At the r2SCANh+SOC level, GaAl₂In₂BAs₆ in Cm shows a volume of 22.7 A^3/atom.
According to r²SCAN, Au₂GeSSe₂ in Imm2 has a volume of 24.2 A^3/atom.